DFT results

CdPtNbLi in F$\bar{4}$3m by DFT (LDA) => formation energy -0.4 eV per atom
Zr2PdPtCu2In2 in P-4m2 by MACE-MPA-0 (machine-learned potential) => formation energy -0.5 eV per atom
Zn$_2$RuY$_3$ in P4/mmm by DFT-r2SCAN => formation energy -0.4 eV per atom
ZrIrCu in Cmcm by r2SCAN+D3(BJ)-ATM => formation energy -0.6 eV per atom
Bi$_2$Mg$_2$NaRb in P4mm by TPSS => formation energy -0.4 eV per atom
GaYI$_4$ in C2/m by DFT (LDA) => formation energy -1.5 eV per atom
SnRb$_2$TeO$_6$ in R3 by SevenNet-l3i5 (machine-learned potential) => formation energy -1.5 eV per atom
Cu$_4$PtTa in F$\bar{4}$3m by MS1 => formation energy -0.2 eV per atom
Ga$_2$Ag$_2$S$_3$Se in R3m by optB88-vdW (remark: doubtful: it includes the strain energy of another functional's geometry) => formation energy -0.2 eV per atom
MgPb$_2$S$_2$Se in P$\bar{3}$m1 by PET-OMAD-S (machine-learned potential) => formation energy -0.8 eV per atom
Cd$_2$HgS$_2$Se in R3m by DFT-PBEsol => formation energy -0.5 eV per atom
Cd$_2$RbBO$_3$BrCl in R3 by DFT-HSE06 => formation energy -1.8 eV per atom
In4AlBi4Sb in P1 by DFT-r2SCAN => formation energy -0.1 eV per atom
BaMgPtGe2 in I-4m2 by PET-OMat-S (machine-learned potential) => formation energy -0.6 eV per atom
In$_2$Au$_4$SbBi in Fmmm by DFT-HSE06 (remark: doubtful: it includes the strain energy of another functional's geometry) => formation energy -0.1 eV per atom
Au3CuCl4 in I-42m by mBEEF => formation energy 0.0 eV per atom
ZnMg$_3$O$_4$ in P4/nmm by DFT-PBEsol => formation energy -2.5 eV per atom
HfSe2 in Pca21 by DFT-PBEsol => formation energy -1.2 eV per atom
Au$_2$NbTaLa in I$\bar{4}$m2 by DFT-r2SCAN => formation energy -0.2 eV per atom
MgZnSe2 in R3m by DFT-r2SCAN => formation energy -1.1 eV per atom
RhNbBaAs$_2$ in I$\bar{4}$m2 by DFT-HSE06 (remark: doubtful: it includes the strain energy of another functional's geometry) => formation energy -1.0 eV per atom
AgCd2GaO4 in I-42m by DFT-PBEsol => formation energy -1.1 eV per atom
TlKSe$_3$ in Cmc2$_1$ by PET-OMAD-S (machine-learned potential) => formation energy -0.5 eV per atom
HgSrF$_4$ in P4/mmm, 1:1 superlattice by DFT-PBEsol => formation energy -2.7 eV per atom
AlZnHf$_4$C$_2$ in P$\bar{6}$m2 by DFT-r2SCAN => formation energy -0.7 eV per atom
In$_2$La$_4$CaSrN$_2$ in I4/mmm by rSCAN (remark: doubtful: it includes the strain energy of another functional's geometry) => formation energy -1.0 eV per atom
AuNiTi$_2$ in P4mm by DFT-r2SCAN => formation energy -0.4 eV per atom
CuNiTe in F$\bar{4}$3m by DFT-PBEsol => formation energy -0.1 eV per atom
CuInGa4Te8 in P-42m by DFT-PBEsol => formation energy -0.3 eV per atom
ZnCsAs in P6$_3$/mmc by PET-OMAD-S (machine-learned potential) => formation energy -0.4 eV per atom
GaBAsSb in Pmm2 by DFT-PBEsol => formation energy 0.2 eV per atom
Au2HgSiTe4 in I-42m by DFT-HSE06 => formation energy -0.1 eV per atom